formula & case & method & remark & result \\
\hline
a 5-atom Mn cluster on bare InP(110) & lowest heaped or upright form & r2SCAN+rVV10 & an atom lies within the surface; the heaped form may be barely stable, or a saddle & shortest Mn-Mn internuclear distance in the cluster 2.80 Å; shortest distance to a surface P atom 2.42 Å; sum of the Bader charges of the cluster atoms 3.18 e; net spin magnetisation of the cluster by Hirshfeld partitioning 4.8 Bohr magnetons; cluster–support adhesion energy, E_adh (gas-phase cluster fixed in the adsorbed geometry as reference, positive for binding) 8.80 eV \\
Mn_6/RuO2(110) (clean surface) & most stable horizontal arrangement & PBEsol & the slab's magnetism may be an artefact & shortest Mn-Mn internuclear distance in the cluster 2.24 Å; shortest distance to a surface O atom 1.79 Å; sum of the Bader charges of the cluster atoms 4.35 e; net spin magnetisation of the cluster by Hirshfeld partitioning 1.7 Bohr magnetons; cluster–support adhesion energy, E_adh (gas-phase cluster fixed in the adsorbed geometry as reference, positive for binding) 17.15 eV \\
1T-PtSe2-monolayer-supported Mn4 cluster & most stable horizontal arrangement & r2SCAN+rVV10 & the flat form isn't level & shortest Mn-Mn internuclear distance in the cluster 2.68 Å; shortest distance to a surface Se atom 2.57 Å; sum of the Bader charges of the cluster atoms 2.23 e; net spin magnetisation of the cluster by Hirshfeld partitioning 9.4 Bohr magnetons; cluster–support adhesion energy, E_adh (gas-phase cluster fixed in the adsorbed geometry as reference, positive for binding) 5.44 eV \\
Mn cluster with 3 atoms on θ-TaN(0001), the next N sites being fully occupied by NH & lowest-energy 3D or upright configuration & PBEsol & an idealized termination & shortest Mn-Mn internuclear distance in the cluster 2.32 Å; shortest distance to a surface N atom 1.90 Å; sum of the Bader charges of the cluster atoms 1.25 e; net spin magnetisation of the cluster by Hirshfeld partitioning 0.4 Bohr magnetons; cluster–support adhesion energy, E_adh (gas-phase cluster fixed in the adsorbed geometry as reference, positive for binding) 5.56 eV \\